First-principles data

SrInAlGe2 (space group P3m1, trigonal) | PET-OMAD-S (machine-learned potential) | polycrystalline shear modulus in the Voigt-Reuss-Hill approximation: 25.20 GPa | isotropic Young's modulus in the Voigt–Reuss–Hill (VRH) scheme: 64.73 GPa | elastic constant C11: 96.87 GPa | elastic constant C12: 34.01 GPa | elastic constant C13: 29.31 GPa | elastic constant C33: 75.37 GPa
In2PBi (space group I-42d, tetragonal) | DFT (r2SCAN) | polycrystalline shear modulus in the Voigt-Reuss-Hill approximation: 24.18 GPa | isotropic Young's modulus in the Voigt–Reuss–Hill (VRH) scheme: 62.34 GPa | elastic constant C11: 71.02 GPa | elastic constant C12: 37.82 GPa | elastic constant C13: 39.00 GPa | elastic constant C33: 69.09 GPa
CsCdTlCl6 (space group P312, trigonal) | DFT (PBEsol) | polycrystalline shear modulus in the Voigt-Reuss-Hill approximation: 5.41 GPa | isotropic Young's modulus in the Voigt–Reuss–Hill (VRH) scheme: 14.51 GPa | elastic constant C11: 28.70 GPa | elastic constant C12: 15.76 GPa | elastic constant C13: 10.71 GPa
HfCrSi2C4 (space group P3m1, trigonal) | MACE-MPA-0 (machine-learned potential) (remark: doubtful: the cell is unstable against strain in DFT) | polycrystalline shear modulus in the Voigt-Reuss-Hill approximation: 32.56 GPa | isotropic Young's modulus in the Voigt–Reuss–Hill (VRH) scheme: 91.41 GPa | elastic constant C11: 276.9 GPa | elastic constant C12: 107.9 GPa | elastic constant C13: 92.82 GPa | elastic constant C33: 283.9 GPa